zircon lutetium vanadate, (1 1 0) slab, 7.5 Å thin film by r²SCAN+rVV10 → E_vac − E_VBM 7.88 eV
L10 PtPd (space group P4/mmm), (1 1 0) slab, 17.5 Å thin film by r²SCAN+rVV10 (remark: doubtful: it includes the strain energy of another functional's geometry) → surface energy 2.24 J m⁻²